According to rev-vdW-DF2, CH₃NCH on the Al-terminated (10-11) surface of Ni₂Al₃ has a shortest interfacial C–Al bond, adsorbate C to surface Al of 2.00 angstrom, a shortest interfacial N–Al bond, adsorbate N to surface Al of 1.95 angstrom, a d_C–H of the adsorbed species of 1.10 angstrom and a maximum C–N bond distance in the adsorbate of 1.50 angstrom.
At the rev-vdW-DF2//r2SCAN+rVV10 level, the reaction O-SiH2(NHtBu)* + O → O-SiH(NHtBu)* + OH (hydrogen abstraction by a radical; following O-H* + SiH2(NHtBu)2 → O-SiH2(NHtBu)* + tBuNH2; the grafted Si is bonded to one O of the surface) on α-cristobalite SiO2(101) with 4.9 single silanols per nm² (1.63 nm² cell) (remark: not checked against measurements) shows an energy of reaction ΔEr (reactants and products both separated) of -0.77 eV, an energy of the adsorbed products relative to the separated reactants, prior to desorption of -1.03 eV and an energy required to desorb the gaseous product of 0.27 eV.
According to DFT (r2SCAN), an O atom (bonded to 4 In; 3.27 Å from the defect) at two interstitial H from a split H2 (charge 0; as one H on metal and a hydroxyl; the metals nearest to either H are In at 1.8 Å, Ga at 2.6 Å, In at 2.7 Å, In at 2.7 Å and In at 2.8 Å) in a-InGaO (In:Ga = 2:1) (remark: not checked against measurements; a learned potential made the glass; with the core hole its sign may differ) has an initial-state oxygen 1s core-electron binding energy minus its mean value in the film without defects of -0.35 eV and an initial-state O 1s core-level binding energy shift relative to the same atom in the defect-free structure of 0.14 eV.
According to DFT (r2SCAN), an In atom (bonded to 6 O; 2.82 Å from the defect) at interstitial H (charge +1; as a hydroxyl; nearest metals In at 2.6 Å, In at 2.7 Å, In at 2.8 Å, In at 2.9 Å and In at 3.0 Å) in amorphous In-Zn oxide (In:Zn = 2:1) (remark: not checked against measurements; a learned potential made the glass; without the cell's charged background, about 0.2 eV higher per unit of positive charge; with the core hole its sign may differ) has an initial-state indium 1s core-electron binding energy minus its mean value in the film without defects of -0.05 eV and an initial-state In 1s core-level binding energy shift relative to the same atom in the defect-free structure of 0.09 eV.